First-principles data

| formula | space group | case | functional | remark | result |
|---|---|---|---|---|---|
| ThCu2 | P6/mmm | (10-11) surface, 10.1 Å film | LDA | - | density of states within about 0.2 eV of the Fermi energy 0.876 states/eV per atom |
| (10-10)-oriented η-MgZn2 surface | #194 | d_slab = 13.4 Å | r2SCAN | - | density of states within about 0.2 eV of the Fermi energy 0.314 states/eV per atom |
| ordered Au5Sb0.5As0.5 | #155 | - | PET-OMAD-S (machine-learned potential) | - | max. Γ phonon freq. (computed cell) 138.5 cm-1 |
| PbGeSe2 | #141 | - | LDA (VWN) | doubtful: the gap is so narrow that the bands may be crossed or inverted | calculated energy gap 0.14 eV |
| RuNi2Si6 | I4/mmm | (100) surface, 5.8 Å film | PBE | - | average nearest-neighbour interatomic distance 2.328 Å; slab thickness d between the centres of the outermost atoms 4.037 Å; shortest interatomic distance d_min 2.287 Å |
| B1 aluminum arsenide | - | Hg_Al center, substituted fraction x = 1/16 | PET-OMAD-S (machine-learned potential) | - | substitutional energy 1.20 eV |
| (001)-oriented face-centered cubic strontium surface | - | d_slab = 15.0 Å | revPBE | doubtful: it includes the strain energy of another functional's geometry | surface formation energy 0.31 J/m² |
| (11-20)-oriented ZnGeCSe surface | #160 | d_slab = 3.5 Å | PBE | - | electron affinity (EA) 3.59 eV |
| Hf3Zr2N5 | R-3m | O substituting for N (site 1 of 3), 6.67% O | PBE | - | a 3.228 Å; c 39.68 Å; ⟨d⟩ from the doped site to its 6 NNs 2.366 Å; ΔV_atom/V_atom 0.152 % |
| (010)-oriented ordered PbS0.5Se0.5 surface | #12 | d_slab = 8.4 Å | LDA | - | electron affinity (EA) 3.80 eV |
| InGa4As5 | I-4 | (100) surface, 4.6 Å film | PBEsol | - | electron affinity (EA) 4.26 eV |
| zinc-blende Si0.5Ge0.5 | - | - | PET-MAD-S 1.6 (machine-learned potential) | - | max. Γ phonon freq. (computed cell) 410.1 cm-1; ΔH_mix from the Fd-3m end members Ge and Si 9.044 meV per atom |
| Tl2Ga2SeTeS2 | #28 | - | PBEsol | - | mean interatomic distance between sulfur and its 2 nearest neighbouring atoms 2.328 Å |
| HfZrV2S8 | #1 | - | mBJ | - | maximum spin magnetic moment on a single atom 1.050 Bohr magnetons |
| CoFe | - | (110) surface slab, ≈10-Å-thick layer | PBE | - | vacuum work function 4.87 eV |
| Ta2O5 (tantala) | #65 | (110) facet, d_slab = 7.4 Å | PBEsol | - | ionization potential 6.66 eV |